r²SCAN+rVV10 predicts that the reaction Al-O + H2 → Al-H + H-O of one molecule with one Al-O bond in LaAlO3 with an amorphous structure (at one 1.78 Å bond picked for a low transition state, with the attacked Al bonded to 4 O, and the leaving O to 3 Al and 1 La at angles of 91°, 92° and 175° to the bond, before the molecule comes) (remark: a learned potential made the glass) has a Bader charge of the attacked Al of 2.47 e and a Bader charge of the leaving O of -1.65 e.
r²SCAN+rVV10 predicts that the reaction Al-O + H2 → Al-H + H-O of one molecule with one Al-O bond in Al2SiO5 with an amorphous structure (at the top of the reaction barrier for one typical 1.76 Å bond, first shell of the attacked Al: 4 O, of the leaving O: 3 Al at 114° and 128° to the bond) (remark: a learned potential made the glass; the attacked bond doesn't fully break; a higher saddle may lie on the way) has a Bader charge of the attacked Al of 2.48 e, a Bader charge of the leaving O of -1.55 e, a Bader charge of the molecule's attacking H of -0.68 e and a Bader charge of the transferred H of 0.61 e.
r²SCAN+rVV10 gives the reaction Al-N + NH3 → Al-NH2 + H-N of one molecule with one Al-N bond in Al3O3N with an amorphous structure (at one 1.91 Å bond picked as typical, with the attacked Al bonded to 1 O and 3 N, and the leaving N to 4 Al at angles of 87°, 113° and 114° to the bond, with the molecule beside it, before it reacts) (remark: a learned potential made the glass; other bonds change too) a Bader charge of the attacked Al of 2.43 e, a Bader charge of the leaving N of -2.38 e, a Bader charge of the molecule's N of -1.54 e and a Bader charge of the transferred H of 0.44 e.